Simulation summary

According to PBEsol, Gd,Nb-codoped polar orthorhombic Hf₀.₅Zr₀.₅O₂ (Pca2₁) with 12.5% Gd and 12.5% Nb on the cation sites (zero stress, single Hf₁₂Zr₁₂Gd₄Nb₄O₆₄ SQS, homogeneous polarization switching via Pbcm, O ions crossing the cation planes) (remark: the same calculation in r2SCAN+rVV10 missed its lab check; real films switch at far lower fields) has an intrinsic Ec from the steepest slope of the path (forward) of 14.6 MV/cm and an ideal coercive field from the steepest point of the switching energy profile, backward of 15.4 MV/cm.
At the r²SCAN+rVV10 level, polar orthorhombic (Pca21) ZrO2 with Al on 6.25% of the cation sites and compensating vacancies on 1.56% of the O sites ((111) film at -1% biaxial strain, one quasi-random Zr30Al2O63 cell, uniform polarization reversal with oxygen crossing the cation planes, through Pbcm) (remark: this method missed its lab check; the polar phase is strongly distorted; real films switch at far lower fields) shows an intrinsic Ec from the steepest slope of the path (forward) of 15.8 MV/cm and an ideal coercive field from the steepest point of the switching energy profile, backward of 12.5 MV/cm.
According to PBEsol, Pca21 La:HfO₂ (6.25% La on the cation sublattice, 1.56% compensating V_O on the O sublattice, dopants filling adjacent (001) cation planes in sequence) (tetragonal-phase-mediated homogeneous ferroelectric switching, Hf₃₀La₂O₆₃ supercell, zero external stress) (remark: the same calculation in r2SCAN+rVV10 missed its lab check; the tetragonal structure is distorted; real films switch at far lower fields) has an intrinsic Ec from the steepest slope of the path (forward) of 20.9 MV/cm and an ideal coercive field from the steepest point of the switching energy profile, backward of 8.4 MV/cm.
According to r²SCAN+rVV10, HfO₂:(Al,F) in the polar Pca2₁ phase, 12.5% cation-site Al and 6.25% anion-site F (zero stress, single Hf₂₈Al₄O₆₀F₄ SQS, homogeneous polarization switching via the tetragonal phase) (remark: this method missed its lab check; a more distorted form of the stress-free polar phase is lower; the tetragonal structure is distorted; real films switch at far lower fields) has an intrinsic Ec from the steepest slope of the path (forward) of 12.6 MV/cm and an ideal coercive field from the steepest point of the switching energy profile, backward of 12.8 MV/cm.
According to r²SCAN+rVV10, wurtzite Al0.67Sc0.33N with Mg on 8.33% of the cation sites and Ti on 8.33% of the cation sites (stress-free, one quasi-random Al24Sc16Ti4Mg4N48 cell, uniform polarization reversal through the layered hexagonal structure) (remark: this method missed its lab check; real films switch at far lower fields) has an intrinsic Ec from the steepest slope of the path (forward) of 4.9 MV/cm and an ideal coercive field from the steepest point of the switching energy profile, backward of 4.0 MV/cm.
At the PBEsol level, Hf₀.₅Zr₀.₅O₂:Ge (Pca2₁, Ge on 6.25% of cation sites) (+1% biaxially strained (111) film, disorder represented by a single Hf₁₅Zr₁₅Ge₂O₆₄ SQS, concerted polarization flip along the tetragonal pathway) (remark: the same calculation in r2SCAN+rVV10 missed its lab check; the tetragonal structure is distorted; real films switch at far lower fields) shows an intrinsic Ec from the steepest slope of the path (forward) of 8.4 MV/cm and an ideal coercive field from the steepest point of the switching energy profile, backward of 9.0 MV/cm.
At the r²SCAN+rVV10 level, polar orthorhombic (Pca21) ZrO₂ with Ca on 3.12% of the cation sites and compensating vacancies on 1.56% of the O sites (ε = +1% (biaxial), (111) film, Zr₃₁CaO₆₃ SQS supercell, uniform P reversal, oxygen moving across the cation planes via a Pbcm structure) (remark: this method missed its lab check; real films switch at far lower fields) shows an intrinsic Ec from the steepest slope of the path (forward) of 16.1 MV/cm and an ideal coercive field from the steepest point of the switching energy profile, backward of 14.5 MV/cm.
According to PBEsol, Ta-substituted orthorhombic Pca2_1 ZrO₂ (Ta on 12.5% of cation sites) compensated by vacancies on 3.12% of cation sites (zero stress, single Zr₂₇Ta₄O₆₄ SQS, homogeneous polarization switching via the tetragonal phase) (remark: the same calculation in r2SCAN+rVV10 missed its lab check; real films switch at far lower fields) has an intrinsic Ec from the steepest slope of the path (forward) of 7.9 MV/cm and an ideal coercive field from the steepest point of the switching energy profile, backward of 10.1 MV/cm.
According to r²SCAN+rVV10, polar orthorhombic (Pca21) ZrO2 with Ge on 9.38% of the cation sites (stress-free, one quasi-random Zr29Ge3O64 cell, uniform polarization reversal with oxygen crossing the cation planes, through Pbcm) (remark: this method missed its lab check; the polar phase is strongly distorted; real films switch at far lower fields) has an intrinsic Ec from the steepest slope of the path (forward) of 17.1 MV/cm and an ideal coercive field from the steepest point of the switching energy profile, backward of 18.0 MV/cm.
At the PBEsol level, HfO₂:(V,N) in the polar Pca2₁ phase, 12.5% cation-site V and 6.25% anion-site N (zero stress, single Hf₂₈V₄O₆₀N₄ SQS, homogeneous polarization switching via the tetragonal phase) (remark: the same calculation in r2SCAN+rVV10 missed its lab check; the tetragonal structure is distorted; real films switch at far lower fields) shows an intrinsic Ec from the steepest slope of the path (forward) of 36.9 MV/cm and an ideal coercive field from the steepest point of the switching energy profile, backward of 19.6 MV/cm.
According to LDA, wurtzite AlN with 8.33% La on the cation sublattice ((0001) thin film, in-plane biaxial strain +2%, one Al₄₄La₄N₄₈ quasirandom supercell, homogeneous ferroelectric switching along the path through the planar h-BN-like configuration) (remark: the same calculation in r2SCAN+rVV10 missed its lab check; real films switch at far lower fields) has an intrinsic Ec from the steepest slope of the path (forward) of 26.2 MV/cm and an ideal coercive field from the steepest point of the switching energy profile, backward of 25.6 MV/cm.
According to r2SCAN, polar orthorhombic (Pca21) Hf₀.₅Zr₀.₅O₂ with Sc on 6.25% of the cation sites and compensating vacancies on 1.56% of the O sites ((111) epitaxial film, biaxial strain of -1%, alloy modelled by one Hf₁₅Zr₁₅Sc₂O₆₃ SQS, spatially uniform switching where the spacer layers turn polar and the polar layers turn into spacers) (remark: the same calculation in r2SCAN+rVV10 missed its lab check; real films switch at far lower fields) has an intrinsic Ec from the steepest slope of the path (forward) of 11.4 MV/cm and an ideal coercive field from the steepest point of the switching energy profile, backward of 10.5 MV/cm.
At the r2SCAN level, wurtzite AlN with In on 16.7% of the cation sites ((0001) film at +2% biaxial strain, one quasi-random Al40In8N48 cell, uniform polarization reversal through the layered hexagonal structure) (remark: the same calculation in r2SCAN+rVV10 missed its lab check; real films switch at far lower fields) shows an intrinsic Ec from the steepest slope of the path (forward) of 32.2 MV/cm and an ideal coercive field from the steepest point of the switching energy profile, backward of 32.1 MV/cm.
At the PBEsol level, wurtzite AlN with 8.33% Gd on the cation sublattice ((0001) thin film, in-plane biaxial strain +1%, one Al₄₄Gd₄N₄₈ quasirandom supercell, homogeneous ferroelectric switching along the path through the planar h-BN-like configuration) (remark: the same calculation in r2SCAN+rVV10 missed its lab check; real films switch at far lower fields) shows an intrinsic Ec from the steepest slope of the path (forward) of 28.7 MV/cm and an ideal coercive field from the steepest point of the switching energy profile, backward of 28.5 MV/cm.
According to r2SCAN, polar orthorhombic (Pca21) Hf0.5Zr0.5O2 with Si on 6.25% of the cation sites ((001) film at -2% biaxial strain, one quasi-random Hf15Zr15Si2O64 cell, uniform polarization reversal with oxygen crossing the cation planes, through Pbcm) (remark: the same calculation in r2SCAN+rVV10 missed its lab check; real films switch at far lower fields) has an intrinsic Ec from the steepest slope of the path (forward) of 16.8 MV/cm and an ideal coercive field from the steepest point of the switching energy profile, backward of 17.0 MV/cm.
According to PBEsol, polar orthorhombic (Pca21) HfO₂ with Al on 6.25% of the cation sites and compensating vacancies on 1.56% of the O sites (ε = +2% (biaxial), (001) film, Hf₃₀Al₂O₆₃ SQS supercell, uniform P reversal, oxygen moving across the cation planes via a Pbcm structure) (remark: the same calculation in r2SCAN+rVV10 missed its lab check; real films switch at far lower fields) has an intrinsic Ec from the steepest slope of the path (forward) of 19.9 MV/cm and an ideal coercive field from the steepest point of the switching energy profile, backward of 16.9 MV/cm.